Computed values

## amorphous ternary oxide containing indium and gallium in a mole ratio of 3 to 1, In atom (bonded to 6 O; 2.88 Å from the defect) at an O vacancy holding two H (charge 0; as two H on metals; the missing O was bonded to 2 In and 2 Ga; nearest metals Ga at 2.1 Å, In at 2.1 Å, Ga at 2.2 Å, In at 2.5 Å and Ga at 3.3 Å)
HSE06 on r²SCAN geometries results
remark: such values missed their lab check, which had only other elements; a learned potential made the glass; the sign means little, as η is near 1
nuclear quadrupole interaction constant C_Q(¹¹⁵In): -159 MHz

## reduced-density amorphous InGaZnO₄ (ρ = 5.53 g cm⁻³), In atom (bonded to 6 O at 2.06 to 2.37 Å), quenched sample no. 3, free of defects
LAK on r²SCAN geometries results
remark: such values missed their lab check, which had only other elements; a learned potential made the glass
nuclear quadrupole interaction constant C_Q(¹¹⁵In): 140 MHz

## amorphous In-Ga-Zn oxide (In:Ga:Zn = 4:1:1), In atom (with a share of the trapped electrons; neighbours O at 2.09, 2.09 and 2.11 Å; nearest metal Ga at 2.61 Å; 2.21 Å from the defect) at an O vacancy holding one H (charge -1; as H on metal; the missing O was bonded to 3 In and 1 Ga; nearest metals In at 2.2 Å, In at 2.2 Å, Ga at 2.6 Å, In at 2.9 Å and In at 3.0 Å)
LAK on r²SCAN geometries results
remark: such values missed their lab check, which had only other elements; a learned potential made the glass; metals trap two of the electrons, and in HSE06 such forms are almost never as stable as charge +1; includes a lasting rearrangement of the glass
nuclear quadrupole interaction constant C_Q(¹¹⁵In): 177 MHz
quadrupole asymmetry parameter η: 0.73

## amorphous In-Ga oxide (In:Ga = 1:2), In atom (bonded to 6 O at 2.07 to 2.23 Å), defect-free, quenched sample 2
r²SCAN results
remark: such values missed their lab check, which had only other elements; a learned potential made the glass
nuclear quadrupole interaction constant C_Q(¹¹⁵In): 139 MHz
quadrupole asymmetry parameter η: 0.53

## amorphous form of In₂O₃, In atom (bonded to 6 O at 2.12 to 2.37 Å), quenched sample no. 1, free of defects
HSE06 on r²SCAN geometries results
remark: such values missed their lab check, which had only other elements; a learned potential made the glass
nuclear quadrupole interaction constant C_Q(¹¹⁵In): -166 MHz

## amorphous oxide with a metal composition of In:Ga:Zn = 5:1:3, In atom (bonded to 5 O; 2.90 Å from the defect) at interstitial H (charge -1; as a hydroxyl; nearest metals Zn at 2.4 Å, In at 2.6 Å, In at 2.7 Å, In at 2.7 Å and In at 2.8 Å)
HSE06 on r²SCAN geometries results
remark: such values missed their lab check, which had only other elements; a learned potential made the glass; it may ionize in a larger cell; metals trap two of the electrons, and in HSE06 such forms are almost never as stable as charge +1
nuclear quadrupole interaction constant C_Q(¹¹⁵In): -211 MHz

## amorphous In-Ga-Zn oxide (In:Ga:Zn = 2:2:1), In atom (bonded to 6 O at 2.06 to 2.45 Å) (the higher in coupling of 2 such), defect-free, quenched sample 6
HSE06 on r²SCAN geometries results
remark: such values missed their lab check, which had only other elements; a learned potential made the glass
nuclear quadrupole interaction constant C_Q(¹¹⁵In): 359 MHz

## amorphous In-Ga-Zn oxide (In:Ga:Zn = 2:1:1), In atom (bonded to 6 O at 2.10 to 2.38 Å), defect-free, quenched sample 7
r²SCAN results
remark: such values missed their lab check, which had only other elements; a learned potential made the glass
nuclear quadrupole interaction constant C_Q(¹¹⁵In): -244 MHz
quadrupole asymmetry parameter η: 0.52